DFT results

Al3InAsBi3 (Pmm2, no. 25) by r2SCAN → E_form -0.12 eV/atom
AuBiF4 (gold bismuth fluoride) (I41/amd, no. 141) by HSE12s → C44 19.87 GPa
GeCu (P63/mmc, no. 194) by HSE06 → theoretical band gap E_g 0.00 eV
ordered Rb1.25Na0.75S (Pm, no. 6) by r2SCAN+D3(BJ) → theoretical E_g^dir 2.244 eV
Sr2ZrTiO6 (strontium zirconium titanium oxide) (C2/m, no. 12) by r2SCAN+D3(BJ)-ATM → theoretical E_g^dir 3.149 eV
Ti4ZnPd intermetallic (Cmmm, no. 65) by PBEsol → arithmetic mean of the Voigt and Reuss shear moduli 50.03 GPa, E_VRH 133.8 GPa, Voigt-Reuss-Hill Poisson ratio ν_VRH 0.337, polycrystalline P-wave velocity 5.634 km s⁻¹, isotropic aggregate V_S 2.792 km s⁻¹, elastic-constant Debye temperature T_D 372.9 K
ordered V3W0.5Mo0.5 (Amm2, no. 38) by MACE-MPA-0 (machine-learned potential) → minimum optical phonon frequency ω_min at the Γ point (imaginary modes negative) 150.4 1/cm
ZrTiV2S8 (C2/m) by r2SCAN+D3(BJ) → avg. distance from Ti to its 6 NNs 2.420 Å, avg. distance from Zr to its 6 NNs 2.514 Å
Na2LiTlI4 (Cmmm), -0.5% biaxial strain in the (010) plane by SCAN → theoretical E_g^dir 3.638 eV
ordered Mg0.75Zn0.25O (P3m1, no. 156), ε_biax = +0.75% in the (0001) plane by rigid-ion Morse (force field) → energy relative to the unstrained structure 0.830 meV atom⁻¹, mean in-plane stress σ_∥ (positive = tensile) 1.463 GPa
ordered Zr0.75Ti0.25O2 (P-43m, no. 215) by rigid-ion Morse (force field) (remark: without LO-TO splitting) → ω_max(Γ) 879 1/cm
LiGaSeS (I212121) by TASK → reciprocal of the direction-averaged inverse hole effective mass 0.658 m_e
V2WRh intermetallic (P4/mmm, no. 123) by r2SCAN (remark: doubtful) → basal-plane ρ_e-ph at 300 K 78.63 μΩ-cm, ρ_ph(300 K) along c 95.44 μΩ-cm, electron-phonon coupling strength λ 1.493, electron mean free path (EMFP) at 300 K 1.465 nm
YK2O6Cl (Fm-3m, no. 225) by SCAN+rVV10 → effective mass of electrons 0.62 m_e
SiC (Imm2), -1.6% biaxial strain in the (100) plane by r2SCAN → minimum optical phonon frequency ω_min at the Γ point (imaginary modes negative) 259.9 1/cm, average lattice thermal conductivity at 300 K 254.4 W m-1 K-1, directionally averaged lattice thermal conductivity at 300 K without isotope scattering 278.1 W m-1 K-1; vs measured: unstrained SiC (phase not stated): thermal conductivity = 4.9 W/(cm K) (substrate)
Y2PdZnAl4 intermetallic (Amm2, no. 38) by r2SCAN → volumetric mass density 5.048 g/cm^3, mean nearest-neighbour distance 2.695 Å, unit cell dimension a 6.799 Å, unit-cell edge length b 4.343 Å, c-axis length 10.19 Å, average distance from the Zn site to its 9 nearest neighbors 2.780 Å
strontium orthogermanate (Sr2GeO4) (P21/m, no. 11), under 4 GPa pressure by r2SCAN → unit cell dimension a 5.609 Å, unit-cell edge length b 5.673 Å, c-axis length 6.927 Å, volumetric mass density 5.000 g/cm^3, mean nearest-neighbour distance 1.949 Å
CaTe2 (calcium telluride) (I4/mcm, no. 140) by PBEsol → compression modulus 41 GPa
LaYBi2O4Se2 (Amm2) by r2SCAN → static relative permittivity 46.9
BaPdSi3 (barium palladium silicide) (I4mm, no. 107) by r2SCAN+SOC → volume per atom 20.0 Å³ per atom
BaPd2Pt2Ag intermetallic (Imm2, no. 44) by r2SCAN → theoretical band gap E_g 0.00 eV
CsKS (cesium potassium sulfide) (R-3m, no. 166) by HISS → theoretical E_g^dir 3.644 eV
Al4InN3As2 (I-4m2, no. 119) by r2SCAN → volumetric mass density 4.548 g/cm^3, mean nearest-neighbour distance 2.111 Å, unit cell dimension a 3.545 Å, c-axis length 24.09 Å, average distance from the N site to its 4 nearest neighbors 1.984 Å
MgSrSF2 (P4mm, no. 99) by PBEsol → effective mass of electrons 0.40 m_e
Cu2Te2S (C2/m) by N12 → volume per atom 22.0 Å³ per atom
AlB4N5 (I-4m2, no. 119), -2.25% equibiaxial strain in (001), other strain components zero by PBEsol → minimum optical phonon frequency ω_min at the Γ point (imaginary modes negative) 235.2 1/cm, average electronic part of the relative permittivity 4.761, direction-averaged n(0) 2.182, Δn (n_e − n_o) 0.029
Ir2MnGa intermetallic (P4/mmm, no. 123) by HSE06 → minimum optical phonon frequency ω_min at the Γ point (imaginary modes negative) 111.7 1/cm
β-gallia (C2/m, no. 12) by HSE06+BSE → n(589 nm) with excitonic effects 1.960; vs measured: refractive index = 1.89 (β)
kesterite ZnCu2GeTe4, ε_biax = -1.5% in the (001) plane by r2SCAN → minimum optical phonon frequency ω_min at the Γ point (imaginary modes negative) 55.84 1/cm
Y4SiGeS2 (I-4m2, no. 119) by LDA → theoretical band gap E_g 0.00 eV
BaGa2H6 (barium gallium hydride) (R3m, no. 160) by r2SCAN+D3(BJ) → volumetric mass density 3.263 g/cm^3, mean nearest-neighbour distance 1.752 Å, unit cell dimension a 5.233 Å, c-axis length 18.21 Å, average distance from the Ba site to its 18 nearest neighbors 3.189 Å
Mo3Co intermetallic (Cmmm, no. 65) by MACE-MPA-0 (machine-learned potential) (remark: without LO-TO splitting) → ω_max(Γ) 210 1/cm